DFT results

compound, space group, system, experiment, theory, remark, result
Sr2Rh3Sn, R-3m, "Bi substituting for Sn, 1 in 4", -, r²SCAN+SOC, -, density of electronic states g(E) within roughly 0.4 eV on either side of the Fermi level 0.596 states/eV per atom
titanium indium nitride Ti2InN, -, "(11-20) slab, ~9 Å thick, indexed on the ordered crystal's axes, outermost In replaced by Tl", -, r²SCAN, -, density of electronic states g(E) within roughly 0.2 eV on either side of the Fermi level 0.536 states/eV per atom
Mg2LaZn2 intermetallic, "I4/mmm, No. 139", -, -, r²SCAN, -, length of lattice vector a 4.371 Å; c 12.02 Å; density 4.602 g cm⁻³; mean distance to the closest neighbouring atom 2.787 Å; separation of the closest pair of atoms 2.496 Å
ordered Zr0.5Ti0.5Te2, "P2/m, No. 10", "substitutional lithium on the titanium site (Li_Ti), substitution level 1/4", -, HSE06, -, density of electronic states g(E) within roughly 0.4 eV on either side of the Fermi level 0.317 states/eV per atom
LuH2O2Cl, "P21/m, No. 11", "(010) surface plane, film thickness 5.2 Å", -, HSE06, -, calculated minimum direct band gap 5.806 eV
Ru3Ir, Imm2, "(100) surface, 5.4 Å film", -, LDA, doubtful: it includes the strain energy of another functional's geometry, specific surface energy 4.16 J m⁻²
ScMoNi6 intermetallic, "Pmm2, No. 25", "substitutional manganese on the molybdenum site (Mn_Mo), substitution level 1/4", -, PBEsol, -, density of electronic states g(E) within roughly 0.4 eV on either side of the Fermi level 0.907 states/eV per atom; near-EF spin polarization 1.12 %; M_tot per cell 3.969 Bohr magnetons; largest atomic spin magnetic moment 3.007 Bohr magnetons
MoNi7 intermetallic, "P-6m2, No. 187", -, -, r²SCAN, -, length of lattice vector a 5.001 Å; c 4.066 Å
lithium iridium oxide Li3IrO4, "P-1, No. 2", "neutral vacancy on the lithium sublattice (V_Li) (site 2 of 2), 32-atom supercell", -, LDA, "doubtful: the moment doesn't fit the electron count, so bands are partly filled on this k-mesh", calculated electronic gap between occupied and empty levels 0.000 eV
VMo7 intermetallic, "R-3m, No. 166", "neutral antisite vanadium on the molybdenum sublattice (site 2 of 3), 32-atom supercell", -, HSEsol, -, density of electronic states g(E) within roughly 0.4 eV on either side of the Fermi level 0.410 states/eV per atom
ordered Sn0.8Ge0.2Te, "I4, No. 79", "(100) surface plane, film thickness 9.8 Å", -, HSE06, -, mean distance to the closest neighbouring atom 2.880 Å; slab thickness d between the centres of the outermost atoms 8.966 Å; separation of the closest pair of atoms 2.689 Å
calcium gold germanide Ca4Au2Ge, "R-3m, No. 166", -, -, PBEsol, -, lowest ω_opt(Γ) (< 0 if imaginary) 49.25 cm⁻¹
PdAl intermetallic, "P213, No. 198", "substitutional tungsten on the palladium site (W_Pd), substitution level 1/16", -, OFR2, -, energy of substitution 3.38 eV
actinium cobalt chloride Ac4CoCl5, "Immm, No. 71", "(100) surface plane, film thickness 6.0 Å", -, SevenNet-l3i5 (machine-learned potential), -, specific surface energy 0.30 J m⁻²
strontium palladium germanide Sr2PdGe2, "C2/m, No. 12", "(010) surface plane, film thickness 6.6 Å", -, r²SCAN, -, density of electronic states g(E) within roughly 0.2 eV on either side of the Fermi level 0.563 states/eV per atom
ordered PtS0.5SeTe0.5, "P21, No. 4", "isolated sheet, N = 4 layers", -, HSE12+SOC, -, calculated electronic band gap 1.11 eV
Co2Cu2Al intermetallic, "I4/mmm, No. 139", -, -, LDA, -, density of electronic states g(E) within roughly 0.2 eV on either side of the Fermi level 1.070 states/eV per atom; near-EF spin polarization -53.46 %; polycrystalline shear modulus in the Voigt-Reuss-Hill approximation 72.56 GPa; E_Hill 194.9 GPa; C11 257.1 GPa; C12 170.2 GPa
SrMgAg2Ga2, -, "(10-10) film, about 12 Å thick, with Au for the outermost Ag", -, PBEsol, doubtful, separation between a replacement atom and the closest atom in the rest of the thin film 2.492 Å
Zn2BiSbN4, Pmn21, -, -, r²SCAN, -, average electron effective mass 0.72 mₑ
Nb6CoRh intermetallic, "Pm-3, No. 200", -, -, LDA (VWN), -, density of electronic states g(E) within roughly 0.4 eV on either side of the Fermi level 0.998 states/eV per atom
GaAl5 intermetallic, "P-3m1, No. 164", -, -, r²SCAN, -, density of electronic states g(E) within roughly 0.2 eV on either side of the Fermi level 0.369 states/eV per atom
Mg2Au9Zn intermetallic, "P4/mmm, No. 123", "neutral boron interstitial (B_i), vs. pure elements, 24 atoms/cell", -, r²SCAN+SOC, -, E_form 1.92 eV
CuZn3Ga intermetallic, "Cmcm, No. 63", "(010) surface plane, film thickness 11.5 Å", -, HSE06, -, calculated electronic band gap 0.00 eV
ordered Y2Si2.5Ge0.5, "C2/m, No. 12", -, -, r²SCAN, -, enthalpy of formation -0.73 eV atom⁻¹
lead manganese bromide PbMn2Br6, "C2/m, No. 12", "isolated sheet, N = 2 layers", -, r²SCAN+rVV10, -, electron affinity (EA) 3.80 eV
SrLa2S2F4, I4/mmm, "As substituting for S, 1 in 8", -, HSE06, -, energy of substitution 3.35 eV
Ba2Au4Ga3Sn intermetallic, "C222, No. 21", "substitutional indium on the gold site (In_Au) (site 2 of 3), substitution level 1/12", -, HSE06, -, density of electronic states g(E) within roughly 0.4 eV on either side of the Fermi level 0.406 states/eV per atom
Bi2Se3, P21/m, "neutral Bi vacancy (site 1 of 2), 40-atom cell", "undoped Bi2Se3 (tetradymite, R-3m): band gap = 0.27 eV (298 K)", HSE06, -, calculated largest spacing between adjacent energy levels near the Fermi level 1.387 eV; calculated electronic gap between occupied and empty levels 0.000 eV
PbSnSeTe, "Pmm2, No. 25", -, -, r²SCAN, -, length of lattice vector a 4.417 Å; cell parameter along the b axis 6.312 Å; c 9.023 Å
Mg3La4Co2 intermetallic, "P2/m, No. 10", "(110) surface plane, film thickness 9.9 Å", -, r²SCAN, -, specific surface energy 0.89 J m⁻²
Sn3Ge3Si2, Pmm2, "Mn substituting for Si (next to 2 Ge and 2 Sn), 1 in 8", -, MACE-MPA-0+D3(BJ) (machine-learned potential), -, energy of substitution 1.09 eV
strontium oxide SrO3, "Aea2, No. 41", -, -, PBEsol, -, calculated minimum direct band gap 2.256 eV